DFT results

HgYCsSe3 (Cmcm), under uniaxial strain of +0.75% in the [010] direction; TASK; mean electron effective mass: 0.39 m_e
Pt3Mn (P4/mmm), (001) plane strained biaxially by +0.8%; PBEsol+DMFT; theoretical band gap: 0.00 eV
Al2Ni3PdHf2 (P3m1); r2SCAN; formation energy: -0.70 eV/atom
Sn4AlLi3La2 (P-4m2); SCAN+rVV10; density of states within about 0.2 eV of the Fermi level: 0.112 states/eV per atom
V2SSe3 (Pmn21); SCAN+rVV10; net magnetic moment: 0.36 μB/atom
C10H4N2S2 (P-1); r2SCAN+D3(BJ) (remark: doubtful); mean electron effective mass: 2.08 m_e
ZnAu5Sr (I-4m2); vdW-DF-cx (remark: doubtful: it includes the strain energy of another functional's geometry); formation energy: -0.43 eV/atom
MgPb2Zn3Te6 (P3m1); HLE16; hole mass (harmonic mean over directions): 0.724 m_e
ZnCa (Pnma); MACE-MPA-0 (machine-learned potential); shear modulus (Hill average): 14.36 GPa; Young's modulus (Hill average): 37.67 GPa; Poisson's ratio (Hill average): 0.311; longitudinal speed of sound in a polycrystal: 3.982 km/s; transverse speed of sound in a polycrystal: 2.084 km/s; elastic Debye temperature: 232.9 K
Ga3PAs2 (Immm); HSE06; formation energy: -0.02 eV/atom
Ni3PtFe3Mn (Cm), strained +1.2% in shear between [010] and [001]; r2SCAN (remark: not the ground state; doubtful); energy relative to the unstrained cell: 0.420 meV/atom; shear stress: 0.900 GPa
scheelite-type YVO4 (I41/a), +1.2% biaxial strain in the (100) plane; OFR2; theoretical band gap: 2.95 eV; vs experiment: unstrained YVO4 (I41/amd): band gap 3.8 eV
Fe3MnHf4 (P4/mmm); PET-OMat-S (machine-learned potential) (remark: without LO-TO splitting); highest zone-center phonon frequency: 245 cm-1
NiPtCo4Fe4 (Amm2); r2SCAN; density of states within about 0.2 eV of the Fermi level: 0.735 states/eV per atom; spin polarisation near the Fermi level: -66.62 %; largest spin moment on one atom: 2.961 μB
HfTa3O8 (I-42m), with the lattice vectors of Ta3TiO8; r2SCAN+D3(BJ)-ATM; density of states within about 0.4 eV of the Fermi level: 0.924 states/eV per atom
GaKGeO4 (I-4); PBEsol; mean electron effective mass: 0.52 m_e